Simulation summary

amorphous InGaZnO4, O atom (neighbours Ga at 1.87 Å (which has 4 O), Ga at 1.96 Å (5 O), Ga at 2.02 Å (6 O), In at 2.21 Å (6 O)), defect-free, quenched sample 4, 1 eV broadening, energy scale calibrated to ZnO's measured peak
functional: LAK with a full core hole on r2SCAN geometries
remark: such values missed their lab check; a learned potential made the glass
photon energy at which the O K-edge absorption cross section first reaches 0.25 Mb: 532.77 eV
O K-edge absorption centroid position in the 528–548 eV window: 539.25 eV
O K-edge XAS peak position (1st of 2 peaks): 535.4 eV
O K-edge photoabsorption peak location (no. 2 of 2): 540.6 eV